Simulation summary

[PBE] NbTaO₅ [Pm, #6], +2% isotropic strain within the (010) plane: calculated direct gap Eg,dir = 2.582 eV
[PBE] O3-sodium cobalt oxide: calculated direct gap Eg,dir = 0.981 eV
[r2SCAN] V₂LaLiO₇ [I-4m2, #119], +3% axial strain in the [110] direction: calculated direct gap Eg,dir = 0.738 eV
[HSE06] ordered W₀.₅Mo₀.₅Te₂, freestanding sheet, in-plane εxx = εyy = +1.6%: calculated direct gap Eg,dir = 1.390 eV